Computed values

Crystal; System; Method; d_Mn–Sb (4 nearest Sb) [Å]; Harmonic manganese–antimony stretch constant for the 4 closest antimony atoms [eV/Å²]
zinc blende GaSb; Mn_Ga center, charge state -1, 5 unpaired electrons; r2SCAN; 2.68; 5.0